DFT results

Ga5Al3PSb7 (space group Pmm2) by PET-OMAD-S (machine-learned potential) (remark: without LO-TO splitting) -> maximum zone-center phonon frequency (no LO-TO splitting) 350 cm-1
CuPt-ordered AsGa₂P (space group R3m), at 1.5 GPa by GFN1-xTB (tight binding) (remark: without LO-TO splitting) -> maximum zone-center phonon frequency (no LO-TO splitting) 315 cm-1
trigonal HfMo₂S₈ (space group P-3m1) by rVV10 (remark: without LO-TO splitting) -> maximum zone-center phonon frequency (no LO-TO splitting) 513 cm-1
tetragonal Mo₃V₂ (space group P4/mmm) by SevenNet-l3i5 (machine-learned potential) (remark: without LO-TO splitting) -> maximum zone-center phonon frequency (no LO-TO splitting) 237 cm-1